Computed values

BaSrPb6 (Fm-3m) by r²SCAN -> density 9.425 g/cm³, mean distance to the nearest neighbour 3.576 Å, lattice constant a 10.11 Å, mean distance from Sr to its 12 nearest neighbours 3.576 Å, mean distance from Ba to its 12 nearest neighbours 3.576 Å
Cd3SeS2 (Imm2), substitutional bromine on the sulfur site (Br_{S}), 1/10 substitution by MACE-MPA-0+D3(BJ) (machine-learned potential) -> substitution energy 0.06 eV
VSe2 (vanadium(IV) selenide) (P-3m1), neutral vacant vanadium site (Va_{V}), +1.5% biaxial (0001) strain, 24-atom supercell, V-rich conditions by SevenNet-0 (machine-learned potential) (remark: doubtful: it includes the strain energy of another functional's geometry) -> formation energy 2.91 eV
CdZnSn2O6 (R3) by MACE-MPA-0 (machine-learned potential) -> volume 12.7 Å³/atom
Zr3C2N (P6_322), (10-10) slab, 14.6-Å-thick slab by PBEsol -> surface energy 2.96 J/m2
SiGeN2O (Cc) by PBEsol -> volume 12.9 Å³/atom
ordered W0.5Mo0.5Si2 (C2/m), (100) slab, 15.6-Å-thick slab by PBE -> density of states within about 0.2 eV of the Fermi level 0.283 states/eV per atom
Pt3Ni4Ge3Si (P3m1) by optB88-vdW -> density of states within about 0.4 eV of the Fermi level 0.461 states/eV per atom
Sc4Co7Ge6 (Im-3m), neutral Ge vacancy, 34-atom cell, from the pure elements by PET-OMat-S (machine-learned potential) -> formation energy 2.85 eV
AlF3 (aluminium trifluoride) (Pm-3m), substitutional magnesium on the aluminum site (Mg_{Al}), 1/8 substitution by PBE -> lattice constant a 3.685 Å, mean distance from the doped site to its 6 nearest neighbours 1.941 Å, change in volume per atom 2.989 %
Hg2SeTe (R3m), (11-20) surface, 9.0 Å film by PBEsol -> electron affinity 4.50 eV
CsHF2 (cesium hydrogen fluoride), (100)-cut slab, ≈9-Å-thick layer, indices in the ordered crystal's lattice basis by HSE06 -> ionization energy 9.05 eV
baddeleyite (zirconium(IV) oxide), (010) slab, 7.9-Å-thick slab by PBE -> surface energy 2.17 J/m2; vs experimental value: ZrO2 (monoclinic, P21/c): mean surface energy 2.9 J/m² (surface enthalpy, hydrated surface, averaged over facets, calorimetry on nanoparticles)
ordered GaTe0.25Se0.5S0.25 (P3m1), substitutional antimony on the selenium site (Sb_{Se}) (site 1 of 2), 1/8 substitution by HSE06 -> theoretical gap between filled and empty levels 0.000 eV
BaPtZnGa (R3m) by PBEsol (remark: doubtful) -> density of states within about 0.4 eV of the Fermi level 0.498 states/eV per atom
Cu (copper) (Fm-3m), (110) slab, 8.9-Å-thick slab by r²SCAN -> density of states within about 0.2 eV of the Fermi level 0.273 states/eV per atom